Formula & System & Functional & Remark & Relative energy (wurtzite film = 0) [meV per formula unit] \\
\hline
GaN:Y (33.3 cat%), layered hexagonal structure with the layers fixed flat & film constrained in plane to the (0001) net of the wurtzite phase, equibiaxial strain -3%, alloy modeled by one Ga32Y16N48 SQS & DFT-r2SCAN & not checked against measurements & 398.5 \\
layered h-ZnO (constrained to planar sheets) & epitaxially strained to the (0001) plane of the wurtzite phase at +1% biaxial strain & RPA@r2SCAN on r2SCAN+rVV10 geometries & not checked against measurements & 222.1 \\
layered hexagonal (held flat) GaN with Sc on 25% of the cation sites & clamped to the wurtzite phase's (0001) plane at +1% biaxial strain, one quasi-random Ga36Sc12N48 cell & DFT-PBEsol & not checked against measurements & 310.5 \\
Al0.75Sc0.25N:La (16.7 cat%), layered hexagonal structure with the layers fixed flat & film constrained in plane to the (0001) net of the wurtzite phase, equibiaxial strain -1%, alloy modeled by one Al28Sc12La8N48 SQS & DFT-PBEsol & not checked against measurements & 317.4 \\
layered hexagonal (held flat) Al0.75Sc0.25N with B on 8.33% of the cation sites & clamped to the wurtzite phase's (0001) plane at -2% biaxial strain, one quasi-random Al32Sc12B4N48 cell & HSE06 on r2SCAN+rVV10 geometries & not checked against measurements & 291.1 \\
Ca/Si co-substituted AlN in the layered hexagonal phase, kept flat, with cation-site fractions of 8.33% and 8.33%, respectively & film constrained in plane to the (0001) net of the wurtzite phase, equibiaxial strain 0%, alloy modeled by one Al40Ca4Si4N48 SQS & HSE06 on r2SCAN+rVV10 geometries & not checked against measurements & 464.1 \\
layered hexagonal (held flat) AlN with Gd on 16.7% of the cation sites & clamped to the wurtzite phase's (0001) plane at +1% biaxial strain, one quasi-random Al40Gd8N48 cell & DFT-PBEsol & not checked against measurements & 325.5 \\
AlN:Lu (33.3 cat%), layered hexagonal structure with the layers fixed flat & film constrained in plane to the (0001) net of the wurtzite phase, equibiaxial strain -1%, alloy modeled by one Al32Lu16N48 SQS & r2SCAN+rVV10 & not checked against measurements & 385.2 \\
Al0.67Sc0.33N:B (8.33 cat%), layered hexagonal structure with the layers fixed flat & film constrained in plane to the (0001) net of the wurtzite phase, equibiaxial strain +2%, alloy modeled by one Al28Sc16B4N48 SQS & r2SCAN+rVV10 & not checked against measurements & 134.5 \\
GaN:Y (8.33 cat%), layered hexagonal structure with the layers fixed flat & film constrained in plane to the (0001) net of the wurtzite phase, equibiaxial strain +3%, alloy modeled by one Ga44Y4N48 SQS & DFT (LDA) & not checked against measurements & 366.8 \\
layered h-GaN (constrained to planar sheets) & epitaxially strained to the (0001) plane of the wurtzite phase at +2% biaxial strain & DFT (LDA) & not checked against measurements & 485.2 \\
AlN:B (16.7 cat%), layered hexagonal structure with the layers fixed flat & film constrained in plane to the (0001) net of the wurtzite phase, equibiaxial strain +3%, alloy modeled by one Al40B8N48 SQS & DFT (LDA) & not checked against measurements & 244.6 \\
Al0.75Sc0.25N:La (8.33 cat%), layered hexagonal structure with the layers fixed flat & film constrained in plane to the (0001) net of the wurtzite phase, equibiaxial strain 0%, alloy modeled by one Al32Sc12La4N48 SQS & r2SCAN+rVV10 & not checked against measurements & 342.5 \\
GaN:B (8.33 cat%), layered hexagonal structure with the layers fixed flat & film constrained in plane to the (0001) net of the wurtzite phase, equibiaxial strain -2%, alloy modeled by one Ga44B4N48 SQS & DFT (LDA) & not checked against measurements & 568.7 \\
Mg/Ta co-substituted AlN in the layered hexagonal phase, kept flat, with cation-site fractions of 25% and 12.5%, respectively & film constrained in plane to the (0001) net of the wurtzite phase, equibiaxial strain 0%, alloy modeled by one Al30Mg12Ta6N48 SQS & DFT-r2SCAN & not checked against measurements & 235.0 \\
layered hexagonal (held flat) GaN with In on 33.3% of the cation sites & clamped to the wurtzite phase's (0001) plane at -2% biaxial strain, one quasi-random Ga32In16N48 cell & DFT (LDA) & not checked against measurements & 613.3 \\
AlN:Sc (25 cat%), layered hexagonal structure with the layers fixed flat & film constrained in plane to the (0001) net of the wurtzite phase, equibiaxial strain -1%, alloy modeled by one Al36Sc12N48 SQS & r2SCAN+rVV10 & not checked against measurements & 356.4 \\
AlN:B (4.17 cat%), layered hexagonal structure with the layers fixed flat & film constrained in plane to the (0001) net of the wurtzite phase, equibiaxial strain +2%, alloy modeled by one Al46B2N48 SQS & DFT (LDA) & not checked against measurements & 268.7 \\
layered hexagonal (held flat) AlN with Mg on 16.7% of the cation sites and Ta on 8.33% of the cation sites & clamped to the wurtzite phase's (0001) plane at -2% biaxial strain, one quasi-random Al36Mg8Ta4N48 cell & DFT-PBEsol & not checked against measurements & 438.1 \\
layered hexagonal (held flat) AlN with Sc on 8.33% of the cation sites & clamped to the wurtzite phase's (0001) plane at +2% biaxial strain, one quasi-random Al44Sc4N48 cell & HSE06 on r2SCAN+rVV10 geometries & not checked against measurements & 232.9 \\
GaN:Sc (33.3 cat%), layered hexagonal structure with the layers fixed flat & film constrained in plane to the (0001) net of the wurtzite phase, equibiaxial strain +3%, alloy modeled by one Ga32Sc16N48 SQS & DFT-r2SCAN & not checked against measurements & 184.3 \\
GaN:La (8.33 cat%), layered hexagonal structure with the layers fixed flat & film constrained in plane to the (0001) net of the wurtzite phase, equibiaxial strain -1%, alloy modeled by one Ga44La4N48 SQS & r2SCAN+rVV10 & not checked against measurements & 535.9 \\
layered h-AlN (constrained to planar sheets) & epitaxially strained to the (0001) plane of the wurtzite phase at -1% biaxial strain & DFT-PBEsol & not checked against measurements & 478.8 \\
GaN:Y (16.7 cat%), layered hexagonal structure with the layers fixed flat & film constrained in plane to the (0001) net of the wurtzite phase, equibiaxial strain +2%, alloy modeled by one Ga40Y8N48 SQS & DFT-r2SCAN & not checked against measurements & 361.8 \\
AlN:Lu (16.7 cat%), layered hexagonal structure with the layers fixed flat & film constrained in plane to the (0001) net of the wurtzite phase, equibiaxial strain 0%, alloy modeled by one Al40Lu8N48 SQS & DFT (LDA) & not checked against measurements & 345.8 \\
Al0.67Sc0.33N:Ga (16.7 cat%), layered hexagonal structure with the layers fixed flat & film constrained in plane to the (0001) net of the wurtzite phase, equibiaxial strain -2%, alloy modeled by one Al24Sc16Ga8N48 SQS & DFT-PBEsol & not checked against measurements & 371.9 \\
GaN:Lu (8.33 cat%), layered hexagonal structure with the layers fixed flat & film constrained in plane to the (0001) net of the wurtzite phase, equibiaxial strain -1%, alloy modeled by one Ga44Lu4N48 SQS & DFT (LDA) & not checked against measurements & 567.8 \\
layered hexagonal (held flat) Al0.67Sc0.33N with Ga on 8.33% of the cation sites & clamped to the wurtzite phase's (0001) plane at -2% biaxial strain, one quasi-random Al28Sc16Ga4N48 cell & DFT (LDA) & not checked against measurements & 347.0 \\
GaN:Sc (41.7 cat%), layered hexagonal structure with the layers fixed flat & film constrained in plane to the (0001) net of the wurtzite phase, equibiaxial strain +1%, alloy modeled by one Ga28Sc20N48 SQS & DFT-r2SCAN & not checked against measurements & 213.7 \\
Al0.67Sc0.33N:B (16.7 cat%), layered hexagonal structure with the layers fixed flat & film constrained in plane to the (0001) net of the wurtzite phase, equibiaxial strain +2%, alloy modeled by one Al24Sc16B8N48 SQS & r2SCAN+rVV10 & not checked against measurements & 208.6 \\
AlN:Sc (33.3 cat%), layered hexagonal structure with the layers fixed flat & film constrained in plane to the (0001) net of the wurtzite phase, equibiaxial strain -1%, alloy modeled by one Al32Sc16N48 SQS & DFT (LDA) & not checked against measurements & 246.0 \\
AlN:Lu (8.33 cat%), layered hexagonal structure with the layers fixed flat & film constrained in plane to the (0001) net of the wurtzite phase, equibiaxial strain +1%, alloy modeled by one Al44Lu4N48 SQS & HSE06 on r2SCAN+rVV10 geometries & not checked against measurements & 330.7 \\